{"formula": "low-density a-InGaZnO4 (ρ = 4.75 g/cm³)", "case": "O atom (bonded to 1 In, 2 Ga and 1 Zn; to 1 In and 2 Ga without the defect; 2.86 Å from the defect) at interstitial H (charge -1; as H on metal; nearest metals Ga at 1.5 Å, Ga at 3.2 Å and In at 4.0 Å)", "xc": "HSE06 on r²SCAN geometries", "remark": "such values missed their lab check; a learned potential made the glass; usually not the lowest form at this charge", "C_Q(¹⁷O) [MHz]": 1.91}